Computed values

At the scalar-relativistic r2SCAN level, the C–Zn pair (neutral atoms, isolated) (spin treatment: unrestricted, state: lowest found) (remark: spin-contaminated, so the true ground state's may differ) shows a net number of unpaired spins (1.8 Å apart) of 2.

At the scalar-relativistic r2SCAN level, the Pd–Pt pair (neutral atoms, isolated) (spin treatment: unrestricted, state: lowest found) shows a net number of unpaired spins (2.2 Å apart) of 2.

At the scalar-relativistic r2SCAN level, the Mn–Ru pair (neutral atoms, isolated) (spin treatment: unrestricted, state: lowest found) shows a net number of unpaired spins (0.25 Å apart) of 1, a net number of unpaired spins (0.3 Å apart) of 1, a net number of unpaired spins (0.35 Å apart) of 1, a net number of unpaired spins (0.4 Å apart) of 1, a net number of unpaired spins (0.45 Å apart) of 1 and a net number of unpaired spins (0.5 Å apart) of 1.

According to scalar-relativistic LDA, the Fe–Te pair (neutral atoms, isolated) (spin treatment: unrestricted, state: lowest found) (remark: unlike r2SCAN's) has a net number of unpaired spins (1.4 Å apart) of 0.00.

At the scalar-relativistic Hartree-Fock level, an isolated pair of neutral Fe and Tc atoms (lowest electronic state found, spin-unrestricted) (remark: unlike r2SCAN's) shows a net number of unpaired spins (0.6 Å apart) of 5, a net number of unpaired spins (1 Å apart) of 1, a net number of unpaired spins (1.1 Å apart) of 1, a net number of unpaired spins (1.2 Å apart) of 1, a net number of unpaired spins (1.3 Å apart) of 1 and a net number of unpaired spins (1.6 Å apart) of 1.

According to scalar-relativistic r2SCAN, an isolated pair of neutral V and Cd atoms (lowest electronic state found, spin-unrestricted) has a net number of unpaired spins (0.7 Å apart) of 3, a net number of unpaired spins (0.8 Å apart) of 3, a net number of unpaired spins (0.9 Å apart) of 3, a net number of unpaired spins (1 Å apart) of 3, a net number of unpaired spins (1.1 Å apart) of 3 and a net number of unpaired spins (1.2 Å apart) of 3.

At the scalar-relativistic r2SCAN level, the S–La pair (neutral atoms, isolated) (spin treatment: unrestricted, state: lowest found) (remark: spin-contaminated, so the true ground state's may differ) shows a net number of unpaired spins (0.3 Å apart) of 3, a net number of unpaired spins (1.4 Å apart) of 1 and a net number of unpaired spins (1.5 Å apart) of 1.

According to scalar-relativistic LDA, the B–Cu pair (neutral atoms, isolated) (spin treatment: unrestricted, state: lowest found) (remark: unlike r2SCAN's) has a net number of unpaired spins (1.2 Å apart) of 0.00, a net number of unpaired spins (1.3 Å apart) of 0.00 and a net number of unpaired spins (1.4 Å apart) of 0.00.